Simulation summary

CGeMn$_{3}$ (Pm$\bar{3}$m, no. 221)
functional: r2SCAN
magnetic moment: 0.00 μB per atom

AcAsS (201) (P2$_{1}$/m, no. 11)
functional: r2SCAN
surface energy σ: 0.69 J/m²

Li$_{2}$Mo$_{2}$O$_{8}$Zn (R3, no. 146)
functional: r2SCAN
shear modulus: 14 GPa
E: 36 GPa

Cu$_{3}$O$_{4}$ (001) (C2/c, no. 15)
functional: r2SCAN+U+rVV10
E$_{vac}$ − E$_{VBM}$: 6.78 eV

In$_{2}$N$_{4}$SnZn (010) (Pmn2$_{1}$, no. 31)
functional: the study of adsorption in HSE06 (starting from r2SCAN+rVV10's structures)
ΔE_S* (HSE06): -0.39 eV

Ba$_{6}$Na$_{4}$Rb$_{2}$Sr$_{3}$Te$_{12}$ (P4/mmm, no. 123)
functional: vdW-DF-cx
magnetic moment: 0.00 μB per atom

Ga$_{3}$Si$_{10}$Th$_{8}$Zn$_{5}$ (Amm2, no. 38)
functional: r2SCAN
magnetic moment: 0.00 μB per atom

Hf$_{2}$RuTe$_{2}$ (I4/mmm, no. 139)
functional: r2SCAN+rVV10
ρ: 10.41 g/cc
cohesive energy E$_{c}$: 5.62 eV/atom
density of states at the Fermi level: 0.507 per eV per atom